{"compound": "La2Si2O7 in non-crystalline form", "system": "one H2O molecule, at one cell's bottleneck, in a ring of 2 La, 4 Si and 6 O atoms, centred 1.7 Å from the nearest atom of the undisturbed glass, closest contact H to O 1.52 Å", "method": "r²SCAN on r²SCAN+rVV10 geometries", "remark": "not checked against measurements; a learned potential made the glass; for the intact gas, which may also react with the glass; a lower path may be missing; the energy may include a settling of the glass; a lower site may be missing", "energy barrier for diffusion along the easiest path through the glass (highest point minus lowest-energy site) [eV]": 1.84}